{"formula": "Pb3Ti2SnO9", "sg": "P4mm", "xc": "PBEsol", "unit cell dimension a [Å]": 3.920, "D_calc [g/cm^3]": 8.354, "average nearest-neighbor distance [Å]": 2.039}
{"formula": "Ti2SnMoS8", "sg": "C2/m", "xc": "PBEsol", "unit cell dimension a [Å]": 11.40, "b [Å]": 6.747, "c [Å]": 7.305, "D_calc [g/cm^3]": 3.955, "average nearest-neighbor distance [Å]": 2.417, "lattice angle β of the conventional cell [degrees]": 122.1}
{"formula": "Eu3Co7Ni2Ga6", "sg": "Amm2", "xc": "PBE+U", "unit cell dimension a [Å]": 4.067, "b [Å]": 15.71, "c [Å]": 8.891}
{"formula": "PdMoTe4", "sg": "P-3m1", "case": "1 GPa", "xc": "rev-vdW-DF2", "unit cell dimension a [Å]": 3.821, "c [Å]": 11.78, "D_calc [g/cm^3]": 7.948, "average nearest-neighbor distance [Å]": 2.720, "shortest Mo–neighbor distance in the first coordination shell [Å]": 2.771, "largest Mo–ligand distance in the first coordination shell [Å]": 2.771}
{"formula": "HfNb4N5", "sg": "Immm", "case": "10 GPa", "xc": "PBEsol", "unit cell dimension a [Å]": 3.069, "b [Å]": 4.325, "c [Å]": 15.64, "D_calc [g/cm^3]": 9.918, "average nearest-neighbor distance [Å]": 2.161, "shortest Hf–neighbor distance in the first coordination shell [Å]": 2.153}
{"formula": "GeSiO4", "sg": "P21/c", "case": "+2.4% biaxial strain in the (010) plane", "xc": "PBE", "unit cell dimension a [Å]": 5.295, "b [Å]": 4.275, "c [Å]": 5.294, "D_calc [g/cm^3]": 5.011, "average nearest-neighbor distance [Å]": 1.822, "shortest Si–neighbor distance in the first coordination shell [Å]": 1.791}
{"formula": "ZrTi2N3", "sg": "P-3m1", "xc": "PBE", "unit cell dimension a [Å]": 3.094, "c [Å]": 7.566, "D_calc [g/cm^3]": 6.064, "average nearest-neighbor distance [Å]": 2.170}
{"formula": "HgZnSiSe4", "sg": "I-4", "xc": "PBE", "unit cell dimension a [Å]": 6.000, "c [Å]": 10.47, "D_calc [g/cm^3]": 5.376, "average nearest-neighbor distance [Å]": 2.391}
{"formula": "rock-salt SnTe", "sg": "Fm-3m", "case": "+1.5% biaxial strain in the (0001) plane", "measured": "unstrained SnTe (cubic, Fm-3m): density = 6.445 g/cm³ (298 K); unstrained SnTe (fcc, Fm-3m): a = 6.313 Å (298 K)", "xc": "PBEsol", "unit cell dimension a [Å]": 6.321, "D_calc [g/cm^3]": 6.482, "average nearest-neighbor distance [Å]": 3.160, "shortest Te–neighbor distance in the first coordination shell [Å]": 3.160, "largest Te–ligand distance in the first coordination shell [Å]": 3.161, "out-of-plane strain normal to (0001) [%]": -1.525}
{"formula": "Hf4Sn2SiGeO16", "sg": "P-4m2", "xc": "r²SCAN", "unit cell dimension a [Å]": 6.689, "c [Å]": 6.460, "D_calc [g/cm^3]": 7.516, "average nearest-neighbor distance [Å]": 1.857, "shortest Ge–neighbor distance in the first coordination shell [Å]": 1.757, "largest Ge–ligand distance in the first coordination shell [Å]": 1.757}
{"formula": "Nd4Mn2CoGa16", "sg": "P4/mmm", "xc": "PBE", "unit cell dimension a [Å]": 6.162, "c [Å]": 11.49}
{"formula": "NbMo3Se8", "sg": "Pmm2", "case": "-1.5% isotropic strain within the (001) plane", "xc": "r2SCAN+D3(BJ)", "unit cell dimension a [Å]": 3.294, "b [Å]": 12.67, "c [Å]": 5.824, "D_calc [g/cm^3]": 6.919, "average nearest-neighbor distance [Å]": 2.529, "shortest Mo–neighbor distance in the first coordination shell [Å]": 2.524}